Crystal; Symmetry; System; Functional; Result
Cr2InGaO6; Pm; -; PBEsol; "mean distance to the closest neighbouring atom 1.937 Å; length of lattice vector b 3.105 Å; average nearest-neighbor distance at the 6-coordinate Cr site 2.002 Å"
La3YSc4Sb4; I4mm; +3.6% shear strain between [001] and [100]; r2SCAN; "mean distance to the closest neighbouring atom 3.109 Å; shortest bond length from Sc to its first coordination sphere 3.034 Å; maximum first-shell bond length around scandium 3.175 Å"